Calculated properties

r2SCAN+rVV10 predicts that FrK3S2 (Pmc21) has a K–S nearest-neighbor distance of 3.05 angstrom and a Fr–S nearest-neighbor distance of 3.46 angstrom.